hydroxylated m-HfO2(-111) with terminal and bridging OH coverages of 2.3 and 2.3 nm⁻², N atom (in C7H11NZr; bonded to 2 C and Zr, and to Hf of the surface) of the adsorbed product of the step O-H* + O-Zr(C5H5)(NMe2)2* → (O)2Zr(C5H5)(NMe2)* + HNMe2 (earlier: ZrCp(NMe2)3 binds at O-H and loses NMe2 as HNMe2), coverage 0.76 per nm²
functional: r2SCAN on r2SCAN+rVV10 geometries
remark: the product may have lower forms
ground-state q_Bader(N): -1.28 e
Bader charge on core-ionised N, counting the hole's positive charge: -1.21 e
increase in the adsorbate's Bader electron population with the core hole (an overestimate of the charge transfer): 0.25

sapphire (Al2O3), C_Al-Cl_O, charge +1, spin 1/2, about C1 symmetry, nucleus: Al with 6 O at 1.81 to 2.04 Å, 3.03 Å from the atom with the most spin
functional: r2SCAN on HSE06 geometries
remark: the isotropic part lacks core polarization
isotropic hyperfine parameter a for ²⁷Al: 19.8 MHz
²⁷Al dipolar hyperfine coupling b (A_∥ = a_iso + 2b): 1.77 MHz

wurtzite AlN, Mg_Al-Y_Al, charge +1, spin 1, about C1 symmetry, nucleus: Mg with 4 N at 1.96 to 2.11 Å, part of the defect, 2.1 Å from the atom with the most spin
functional: r2SCAN on HSE06 geometries
remark: the isotropic part lacks core polarization
²⁵Mg Fermi contact term a_iso: 3.88 MHz
²⁵Mg axial hyperfine parameter b (A∥ = a + 2b): -1.21 MHz

4H-SiC, P_Si-Sc_Si, 4H polytype, charge 0, on the Si site with 4 C at 1.88 to 1.89 Å, atom: P with 4 C at 1.75 to 1.83 Å, part of the defect
functional: HSE06 ΔSCF on r2SCAN geometries
remark: such values missed their lab check, which had only other elements
P 2p XPS chemical shift vs. P on the Si site (q = +1): -0.52 eV

amorphous Ga2O3, O atom (bonded to 3 Ga; 3.12 Å from the defect) at an O vacancy with one H 2.9 Å away (charge -1; as H on metal; the missing O was bonded to 3 Ga; the metals nearest to the vacant site are Ga at 1.3 Å, Ga at 1.6 Å, Ga at 2.6 Å, Ga at 3.5 Å and Ga at 3.5 Å)
functional: r2SCAN meta-GGA
remark: such values missed their lab check; a learned potential made the glass; metals trap two of the electrons
¹⁷O NMR quadrupolar coupling parameter C_Q: 4.69 MHz
asymmetry parameter of the nuclear quadrupole interaction: 0.66

dissociation of adsorbed AlHI into AlH* and I* on Al-terminated NiAl(100)
functional: optB88-vdW//rev-vdW-DF2
remark: this method puts whole depositions too far uphill
ΔE of reaction with adsorbates at infinite separation: -0.53 eV

the first intermediate in the aqueous cleavage of the Si-O bond of SiF3-OSiH3 (a cluster model of SiO2) by H3PO4, 6 further explicit waters, etchant at 1 mol/L, associative path; at this point: adduct
functional: ωB97M-V/SMD//B3LYP-D4
bond order (Wiberg) of the Si–O linkage to the departing fragment: 0.68
intrinsic atomic orbital (IAO) charge on the Si center: 2.01 e
IAO partial charge of the leaving oxygen atom: -1.01 e

amorphous In-Ga-Zn oxide (In:Ga:Zn = 3:2:1), O atom (bonded to 3 In and 1 Zn; 2.49 Å from the defect) at an O vacancy (charge 0; the missing O was bonded to 4 In; nearest metals In at 1.7 Å, In at 2.1 Å, In at 2.1 Å, In at 2.3 Å and Ga at 3.3 Å)
functional: r2SCAN meta-GGA
remark: not checked against measurements; a learned potential made the glass; with the core hole its sign may differ
initial-state ΔBE(O 1s) vs. the O mean in the defect-free film: 0.31 eV
initial-state O 1s core-level shift (CLS) from the same atom's binding energy in the pristine structure: 0.51 eV